Computed values

1. LaUW₂B₈ in #38: HSE06 (remark: doubtful: it includes the strain energy of another functional's geometry) energy relative to the composition-weighted average of UWB₄ and LaWB₄ in their Cmmm forms 26.01 meV atom⁻¹